DFT results

* disordered RuO2 layer on Ru(0001), with 3.8 OH per nm² (a model of ruthenium's native oxide), H2O adsorbed on a full inhibitor layer of butanethiol (bound by BuSH + OH* → C4H9S* + H2O; 3.8 per nm²), 1.57 nm² surface unit cell: RPBE//r2SCAN+rVV10 (remark: r2SCAN+rVV10 missed its lab check on layers' densities and losses; its electronic state is in doubt; one patch of a glass that a learned potential made) molecular adsorption energy (negative if bound) 0.09 eV
* bare C54-TiSi2(001), reaction C4H9S* + H2O → BuSH + OH* at a full inhibitor layer of butanethiol (bound by BuSH → C4H9S* + H*; 5.1 per nm²), 1.57 nm² cell, gas at 10 Pa: transition-state theory on r2SCAN+rVV10 (remark: this method missed its lab check on layers' densities and losses; the slab has a lower form) −kB d ln k_des/d(1/T) of the gaseous product at 250 °C 0.78 eV, log10(A_des / s⁻¹) for the gaseous product at 250 °C 18.7, log10 of the rate coefficient for desorption of the gaseous product in s⁻¹ at 250 °C 11.2
* bare Cu(111), HfCl4 adsorbed on a full inhibitor layer of thiophene (bound by thiophene → C4H3S* + ½ H2; 4.7 per nm²), 1.48 nm² cell, gas at 10 Pa: transition-state theory on r2SCAN+rVV10 (remark: not checked against measurements; with estimated vibrations) log₁₀ of the equilibrium fractional surface coverage of the undissociated molecule at 250 °C, reactions excluded -8.1
* Mo(110) (clean surface), reaction [C8H17S]* + MoO2Cl2 → Cl* + [C8H17S]MoO2Cl at a full inhibitor layer of 1-octanethiol (bound by OctSH → C8H17S* + ½ H2; 5.9 per nm²), less one molecule per cell,, 1.54 nm² surface unit cell: rev-vdW-DF2//r2SCAN+rVV10 (remark: not checked against measurements; the reference layer relaxed to a lower form; the top may be a constrained point on the way into the layer) transition-state level, with the zero of energy at the separated reactants 0.12 eV
* wurtzite-structure (B4) CoO(0001) with 5.7 bridging OH per nm², standing in for the native oxide of cobalt, reaction O-H* + Ru(tmm)(CO)3 → O-Ru(CO)3(tmm·H)* (Ru(tmm)(CO)3 = tricarbonyl(trimethylenemethane)ruthenium) at a full inhibitor layer of ethanol (bound by EtOH + OH* → C2H5O* + H2O; 5.7 per nm²), less one molecule per cell,, 10 Pa gas pressure, 1.40 nm² cell: transition-state theory on rev-vdW-DF2//r2SCAN+rVV10 (remark: not checked against measurements; a higher saddle may lie on the way; from a constrained structure, not a true saddle; the constraint may raise the top; this method nearly closes the oxide's gap; with estimated vibrations) log10 of the first-order rate constant for reaction of the adsorbed species, in s⁻¹, at 250 °C -12.4
* bare Ru(0001), reaction MeSO3H → CH3O3S* + H* (by C-H scission; MeSO3H = methanesulfonic acid), 1.01 nm² cell: r2SCAN+rVV10 C–H separation at the saddle point for the bond that breaks 1.31 Å, lower bound on the imaginary frequency of the transition state 570 cm-1
* amorphous HfO2 with 6.7 OH per nm², reaction O-[C4H12NSi]* + Hf(NO3)4 → O-Hf(NO3)3* + [C4H12NSi]NO3 at a full inhibitor layer of bis(dimethylamino)dimethylsilane (bound by SiMe2(NMe2)2 + H* → SiC4H12N* + C2H7N; 1.7 per nm²), 1.19 nm² cell, gas at 10 Pa: transition-state theory on optB88-vdW//r2SCAN+rVV10 (remark: not checked against measurements; an unconfirmed saddle; one patch of a glass that a learned potential made; with estimated vibrations) log10 of the net rate per site in s⁻¹ at 150 °C, ignoring competing reactions -17.6, log10 of the net rate per site in s⁻¹ at 250 °C, ignoring competing reactions -15.0, log10 of the net rate per site in s⁻¹ at 350 °C, ignoring competing reactions -13.2
* TiN (100), bare, reaction Co(CO)3(NO) → Co(CO)3* + NO*, 10 Pa gas pressure, 1.16 nm² cell: transition-state theory on r2SCAN+rVV10 (remark: this method missed its lab check on sticking probabilities; its electronic state is in doubt; the adsorbed molecule has a nearly broken bond; the saddle may be that of another motion; with estimated vibrations) log10 of the frequency factor for reaction of the adsorbed molecule in s⁻¹ at 250 °C 14.0, log10 of the first-order rate constant for reaction of the adsorbed species, in s⁻¹, at 250 °C 1.2
* amorphous WO3 surface bearing 4.1 OH groups per square nanometer, a model of the native oxide on W metal, reaction MoCl5 → MoCl4* + Cl* at a full inhibitor layer of acetic acid (bound by AcOH + OH* → C2H3O2* + H2O; 3.4 per nm²), less one molecule per cell,, 1.46 nm² surface unit cell: r2SCAN+rVV10 (remark: not checked against measurements; a higher saddle may lie on the way; an unconfirmed saddle; one patch of a glass that a learned potential made) transition-state level, with the zero of energy at the separated reactants -0.61 eV, ETS − EIS, with the adsorbed state as initial state (IS) 0.48 eV, ΔETS = ETS(with inhibitor) − ETS(without inhibitor), best site on each surface 0.12 eV
* W(110) (clean surface), reaction [C3H2N2]H* + MoCl5 → [C3H2N2]MoCl4* + HCl at a full inhibitor layer of imidazole (bound by imidazole → C3H3N2* + ½ H2; 6.1 per nm²), 10 Pa gas pressure, 1.48 nm² cell: transition-state theory on rev-vdW-DF2//r2SCAN+rVV10 (remark: not checked against measurements; each molecule is taken to wait as the bound ion; from a constrained structure, not a true saddle; the adsorbed precursor is ionized, so this holds only at about one per cell; with estimated vibrations) log10 of the net rate per site in s⁻¹ at 250 °C, ignoring competing reactions -10.7, log10 of the net rate per site in s⁻¹ at 400 °C, ignoring competing reactions -5.8, log10 of the net rate per site in s⁻¹ at 550 °C, ignoring competing reactions -2.7
* adsorbate-free (111) surface of CoSi2 whose outermost trilayer is Si-Co-Si, reaction Hf(NMe2)4 → C8H23HfN4* + H* (by C-H scission; Hf(NMe2)4 = tetrakis(dimethylamido)hafnium) at a full inhibitor layer of butanethiol (bound by BuSH → C4H9S* + H*; 3.6 per nm²), 10 Pa gas pressure, 1.10 nm² cell: transition-state theory on rev-vdW-DF2//r2SCAN+rVV10 (remark: not checked against measurements; a product has no bond to the surface, and might desorb; from a constrained structure, not a true saddle; with estimated vibrations) log10(k_rev/s⁻¹) at 250 °C 8.2
* methylated amorphous SiO2 with 2.8 Si-CH3/nm² and 1.4 OH/nm² (model of SiOCH), reaction O-[C3H9Si]* + Cu(dmap)2 → O-Cu(dmap)* + [C3H9Si]dmap (Cu(dmap)2 = bis(1-dimethylamino-2-propoxo)copper) at a full inhibitor layer of (dimethylamino)trimethylsilane (bound by SiMe3(NMe2) + H* → SiC3H9* + C2H7N; 0.7 per nm²), 10 Pa gas pressure, 1.45 nm² cell: transition-state theory on rev-vdW-DF2//r2SCAN+rVV10 (remark: not checked against measurements; one patch of a glass that a learned potential made; the slab may have a lower form; with estimated vibrations) log10 of the net rate per site in s⁻¹ at 150 °C, ignoring competing reactions -12.3, log10 of the net rate per site in s⁻¹ at 250 °C, ignoring competing reactions -10.4, log10 of the net rate per site in s⁻¹ at 350 °C, ignoring competing reactions -9.2
* amorphous Al2O3 with 7.2×10¹⁴ OH/cm², reaction O-[C6H12BO2]* + MoO2Cl2 → O-MoOCl2(O[C6H12BO2])* at a full inhibitor layer of pinacolborane (bound by HBpin + H* → BC6H12O2* + H2; 2.7 per nm²), less one molecule per cell,, 10 Pa gas pressure, 1.11 nm² cell: transition-state theory on ωB97M-V//r2SCAN+rVV10 (remark: not checked against measurements; one patch of a glass that a learned potential made; the slab has a lower form; with estimated vibrations) log10 of the first-order rate constant for reaction of the adsorbed species, in s⁻¹, at 400 °C -4.5
* amorphous Ta2O5 at 4.7 OH·nm⁻² bearing the O-MoO2(acac)* species left when MoO2(acac)2 reacts with O-H* and gives off Hacac, reaction MoO2(acac)* + H2 → MoHO2* + Hacac, 1.27 nm² surface unit cell: optB88-vdW//r2SCAN+rVV10 (remark: not checked against measurements; one patch of a glass that a learned potential made; the precursor's own reaction is doubtful; the reference surface relaxed to a lower form; the slab has a lower form) ETS − EIS, with the adsorbed state as initial state (IS) 1.40 eV, transition-state level, with the zero of energy at the separated reactants 1.27 eV, final-state energy with products adsorbed, relative to reactants at infinite separation 0.14 eV, reaction energy from the separated reactants to the separated products 1.86 eV, by-product desorption energy 1.72 eV
* amorphous MoO3 with 4.1 OH/nm² (model of the native oxide on Mo), reaction O-H* + MoO2Cl2 → O-MoO2Cl* + HCl at a full inhibitor layer of pyridine (bound by pyridine → C5H4N* + H*; 2.0 per nm²), 10 Pa gas pressure, 1.46 nm² cell: transition-state theory on rev-vdW-DF2//r2SCAN+rVV10 (remark: not checked against measurements; from a constrained structure, not a true saddle; its electronic state is in doubt; one patch of a glass that a learned potential made; with estimated vibrations) log10(k_rev/s⁻¹) at 400 °C 12.8, log10 of the reaction probability at 400 °C 0.0
* Si(100)-(2×1) with Cl-Si-Si-Cl surface dimers (one Cl per dimer atom), (1-ethyl-1,4-cyclohexadiene)(ethylbenzene)ruthenium adsorbed, 10 Pa gas pressure, 1.18 nm² cell: transition-state theory on r2SCAN+rVV10 (remark: not checked against measurements; an electron probably moves on adsorption; crowded by its periodic images) log₁₀ of the equilibrium fractional surface coverage of the undissociated molecule at 250 °C, reactions excluded -7.9